| crystal | symmetry | case | method | remark | result |
|---|---|---|---|---|---|
| diamond cubic Si | Fd-3m | N on Si's site next to interstitial O, charge 0, C1 symmetry, local vibrational mode: the highest of 4, an asymmetric Si-O-Si stretch | PBEsol at r²SCAN's lattice | - | harmonic vibrational frequency (64-site supercell, single k-point) 1040 cm-1 |
| SiO2(101) (α-cristobalite, 4.9 single silanols/nm²) | - | band of the bend of OH bonded to Si (mixed with the Si-O stretch of OH bonded to Si; motion of the slab's own bonds; 4 modes per cell) at the reacting site before the step O-H* + SiMe2(NMe2)2 → O-SiMe(NMe2)2* + CH4, cell area 1.6 nm² | rev-vdW-DF2 | such values missed their lab check in r2SCAN+rVV10 | ω_harm (intensity-weighted mean) 954 cm-1 |